Computed values

MoF6 adsorbed on bare θ-TaN(0001), ending in Ta, coverage 1.12 per nm², intact | r2SCAN+rVV10 (remark: partly dissociated, with a bond stretched by over 18%; the surface is metastable, as it has a lower form; at best metastable, as a reacted form is lower in r2SCAN+rVV10) | shortest adsorbate–surface F–Ta distance: 1.97 Å | largest-magnitude change in Mo-F bond length on adsorption (signed): 0.364 Å